DFT results

monoclinic MgSb4Se7 (space group C2/m, No. 12), free carriers (electrons); r2SCAN + SOC (remark: The undoped crystal's own electrons and holes change the coefficient by 10 μV/K or more up to 10¹⁸ per cm³ at 600 K and up to 10¹⁹ at 900 K, and the second set's often at heavier doping and lower temperature too. Those values hang on the gap, and on giving electrons and holes the same relaxation time. r2SCAN usually makes a gap too narrow. HSE06 gives these bands a gap of 0.58 eV); absolute Seebeck coefficient S(T = 900 K) at doping level N = 1e+18 cm⁻³: -162 μV/K; absolute Seebeck coefficient S(T = 900 K) at doping level N = 1e+19 cm⁻³: -242 μV/K; absolute Seebeck coefficient S(T = 900 K) at doping level N = 1e+20 cm⁻³: -147 μV/K
rhombohedral CdGaSbTe (space group R3m, No. 160), free carriers (electrons); r2SCAN + SOC (remark: The undoped crystal's own electrons and holes change the coefficient by 10 μV/K or more up to 10¹⁸ per cm³ at 600 K and up to 10¹⁸ at 900 K, and the second set's often at heavier doping and lower temperature too. Those values hang on the gap, and on giving electrons and holes the same relaxation time. r2SCAN usually makes a gap too narrow. HSE06 gives these bands a gap of 0.41 eV); absolute Seebeck coefficient S(T = 900 K) at doping level N = 1e+18 cm⁻³: -122 μV/K; absolute Seebeck coefficient S(T = 900 K) at doping level N = 1e+19 cm⁻³: -143 μV/K
CaYBiSe4 (space group P2/m), holes; r2SCAN + SOC; absolute Seebeck coefficient S(T = 900 K) at doping level N = 1e+18 cm⁻³: 720 μV/K; absolute Seebeck coefficient S(T = 900 K) at doping level N = 1e+19 cm⁻³: 530 μV/K; absolute Seebeck coefficient S(T = 900 K) at doping level N = 1e+20 cm⁻³: 336 μV/K; absolute Seebeck coefficient S(T = 900 K) at doping level N = 1e+21 cm⁻³: 150 μV/K
rhombohedral RbSmO2 (space group R-3m, No. 166), free carriers (electrons); HSE; absolute Seebeck coefficient S(T = 900 K) at doping level N = 1e+18 cm⁻³: -673 μV/K; absolute Seebeck coefficient S(T = 900 K) at doping level N = 1e+19 cm⁻³: -475 μV/K; absolute Seebeck coefficient S(T = 900 K) at doping level N = 1e+20 cm⁻³: -281 μV/K; absolute Seebeck coefficient S(T = 900 K) at doping level N = 1e+21 cm⁻³: -114 μV/K
Sr2CaBN3 (space group P4/mmm), electrons; HSE06 + SOC; absolute Seebeck coefficient S(T = 900 K) at doping level N = 1e+18 cm⁻³: -507 μV/K; absolute Seebeck coefficient S(T = 900 K) at doping level N = 1e+19 cm⁻³: -311 μV/K; absolute Seebeck coefficient S(T = 900 K) at doping level N = 1e+20 cm⁻³: -138 μV/K
chalcopyrite AgGaSe2 (space group I-42d), holes; r2SCAN + SOC (remark: The undoped crystal's own electrons and holes change the coefficient by 10 μV/K or more up to 10¹⁸ per cm³ at 900 K, and the second set's often at heavier doping and lower temperature too. Those values hang on the gap, and on giving electrons and holes the same relaxation time. r2SCAN usually makes a gap too narrow. HSE06 gives these bands a gap of 1.37 eV); absolute Seebeck coefficient S(T = 900 K) at doping level N = 1e+18 cm⁻³: 425 μV/K; absolute Seebeck coefficient S(T = 900 K) at doping level N = 1e+19 cm⁻³: 501 μV/K; absolute Seebeck coefficient S(T = 900 K) at doping level N = 1e+20 cm⁻³: 314 μV/K; absolute Seebeck coefficient S(T = 900 K) at doping level N = 1e+21 cm⁻³: 153 μV/K
Al(IO3)3 (space group P63), electrons; r2SCAN + SOC; absolute Seebeck coefficient S(T = 900 K) at doping level N = 1e+18 cm⁻³: -737 μV/K; absolute Seebeck coefficient S(T = 900 K) at doping level N = 1e+19 cm⁻³: -539 μV/K; absolute Seebeck coefficient S(T = 900 K) at doping level N = 1e+20 cm⁻³: -342 μV/K; absolute Seebeck coefficient S(T = 900 K) at doping level N = 1e+21 cm⁻³: -156 μV/K
tetragonal CsAgCl2, free carriers (electrons); r2SCAN + SOC; absolute Seebeck coefficient S(T = 900 K) at doping level N = 1e+18 cm⁻³: -510 μV/K; absolute Seebeck coefficient S(T = 900 K) at doping level N = 1e+19 cm⁻³: -314 μV/K; absolute Seebeck coefficient S(T = 900 K) at doping level N = 1e+20 cm⁻³: -138 μV/K
CsLi2(OH)3 (space group P21/m), electrons; r2SCAN + SOC; absolute Seebeck coefficient S(T = 900 K) at doping level N = 1e+18 cm⁻³: -552 μV/K; absolute Seebeck coefficient S(T = 900 K) at doping level N = 1e+19 cm⁻³: -355 μV/K; absolute Seebeck coefficient S(T = 900 K) at doping level N = 1e+20 cm⁻³: -171 μV/K
tetragonal SrS2 (strontium disulfide) (space group I4/mcm, No. 140), holes; r2SCAN + SOC; absolute Seebeck coefficient S(T = 900 K) at doping level N = 1e+18 cm⁻³: 606 μV/K; absolute Seebeck coefficient S(T = 900 K) at doping level N = 1e+19 cm⁻³: 408 μV/K; absolute Seebeck coefficient S(T = 900 K) at doping level N = 1e+20 cm⁻³: 220 μV/K; absolute Seebeck coefficient S(T = 900 K) at doping level N = 1e+21 cm⁻³: 86 μV/K
K2MgCl4 (space group I4/mmm), holes; r2SCAN + SOC; absolute Seebeck coefficient S(T = 900 K) at doping level N = 1e+18 cm⁻³: 843 μV/K; absolute Seebeck coefficient S(T = 900 K) at doping level N = 1e+19 cm⁻³: 645 μV/K; absolute Seebeck coefficient S(T = 900 K) at doping level N = 1e+20 cm⁻³: 447 μV/K; absolute Seebeck coefficient S(T = 900 K) at doping level N = 1e+21 cm⁻³: 253 μV/K
monoclinic SrBeF4 (strontium fluoroberyllate) (space group P21/c, No. 14), holes; r2SCAN + SOC (remark: The holes are so heavy that they may hop rather than move in bands, which the calculation assumes); absolute Seebeck coefficient S(T = 900 K) at doping level N = 1e+18 cm⁻³: 894 μV/K; absolute Seebeck coefficient S(T = 900 K) at doping level N = 1e+19 cm⁻³: 696 μV/K; absolute Seebeck coefficient S(T = 900 K) at doping level N = 1e+20 cm⁻³: 498 μV/K; absolute Seebeck coefficient S(T = 900 K) at doping level N = 1e+21 cm⁻³: 299 μV/K
rhombohedral ordered Mg0.5Zn0.5Se0.5S0.5 (space group R3m, No. 160), holes; r2SCAN + SOC; absolute Seebeck coefficient S(T = 900 K) at doping level N = 1e+18 cm⁻³: 668 μV/K; absolute Seebeck coefficient S(T = 900 K) at doping level N = 1e+19 cm⁻³: 470 μV/K; absolute Seebeck coefficient S(T = 900 K) at doping level N = 1e+20 cm⁻³: 280 μV/K; absolute Seebeck coefficient S(T = 900 K) at doping level N = 1e+21 cm⁻³: 128 μV/K
rhombohedral ordered CaSe0.5S0.5 (space group R-3m, No. 166), holes; HSE06 + SOC; absolute Seebeck coefficient S(T = 900 K) at doping level N = 1e+18 cm⁻³: 643 μV/K; absolute Seebeck coefficient S(T = 900 K) at doping level N = 1e+19 cm⁻³: 446 μV/K; absolute Seebeck coefficient S(T = 900 K) at doping level N = 1e+20 cm⁻³: 258 μV/K; absolute Seebeck coefficient S(T = 900 K) at doping level N = 1e+21 cm⁻³: 114 μV/K
triclinic Sr(OH)Cl·4H2O (space group P-1, No. 2), holes; r2SCAN + SOC (remark: The holes are so heavy that they may hop rather than move in bands, which the calculation assumes); absolute Seebeck coefficient S(T = 900 K) at doping level N = 1e+18 cm⁻³: 869 μV/K; absolute Seebeck coefficient S(T = 900 K) at doping level N = 1e+19 cm⁻³: 670 μV/K; absolute Seebeck coefficient S(T = 900 K) at doping level N = 1e+20 cm⁻³: 472 μV/K; absolute Seebeck coefficient S(T = 900 K) at doping level N = 1e+21 cm⁻³: 275 μV/K
monoclinic Lu3BiO3 (space group C2/m, No. 12), holes; HSE06 + SOC; absolute Seebeck coefficient S(T = 900 K) at doping level N = 1e+18 cm⁻³: 317 μV/K; absolute Seebeck coefficient S(T = 900 K) at doping level N = 1e+19 cm⁻³: 322 μV/K; absolute Seebeck coefficient S(T = 900 K) at doping level N = 1e+20 cm⁻³: 237 μV/K; absolute Seebeck coefficient S(T = 900 K) at doping level N = 1e+21 cm⁻³: 66 μV/K